With r2SCAN+rVV10, we obtain for the (0001) surface of Co2Ni3Cu (P-3m1) (6.1 Å film) a DOS within ~0.2 eV of E_F of 0.912 states/eV per atom and a maximum atom-resolved spin moment of 2.017 μB.

Calculations on the (1 1 0) surface plane of titanium molybdenum nitride (TiMoN) (I41md) (7.4 Å thick film) with DFT (PBEsol) yield a DOS within ~0.2 eV of E_F of 0.832 states/eV per atom.

With DFT (PBEsol), we obtain for intermetallic Ta5Pd(1 1 0) (P4/mmm) (4.6 Å thick film) a DOS within ~0.2 eV of E_F of 1.215 states/eV per atom.

With r2SCAN-L, we obtain for an ultrathin sheet of SiTe (silicon monotelluride) (R-3m) (3-layer) a DOS within ~0.2 eV of E_F of 0.115 states/eV per atom.

With optB88-vdW, we obtain for a film, in (110) orientation, of intermetallic Sr4ZnIn (about 8 Å thick, with gallium in place of the outermost indium) a DOS within ~0.2 eV of E_F of 0.860 states/eV per atom.

With PBEsol+SOC, we obtain for a film, in (0001) orientation, of Ba (barium) (~14 Å thick) a DOS within ~0.2 eV of E_F of 1.771 states/eV per atom.

With HISS, we obtain for a film, in (001) orientation, of intermetallic Fe3Co4 (approximately 10 Å thick, {100} in cubic notation) a DOS within ~0.2 eV of E_F of 0.315 states/eV per atom, a spin polarisation in the vicinity of the Fermi level of -34.69 % and a maximum atom-resolved spin moment of 3.248 μB.

With AM05, we obtain for the (1 0 0) surface plane of yttrium scandium silicide (YScSi) (I4/mmm) (8.3 Å thick film) a DOS within ~0.2 eV of E_F of 1.405 states/eV per atom.

With hybrid DFT (HSE06), we obtain for the (100) surface of Ba4Sr3Ca2 (C2/m) (9.0 Å film) a DOS within ~0.2 eV of E_F of 1.668 states/eV per atom.

Calculations on intermetallic PtAu3In2(1 0 0) (C2/m) (19.0 Å thick film) with DFT (r2SCAN) yield a DOS within ~0.2 eV of E_F of 0.296 states/eV per atom.

With hybrid DFT (HSE06), we obtain for a film, in (10-10) orientation, of intermetallic ZrNiAuAl (about 11 Å thick, with palladium in place of the outermost gold) a DOS within ~0.2 eV of E_F of 0.506 states/eV per atom.

With DFT (r2SCAN), we obtain for intermetallic Cr2Mn(11-20) (P-3m1) (9.8 Å thick film) a DOS within ~0.2 eV of E_F of 1.322 states/eV per atom.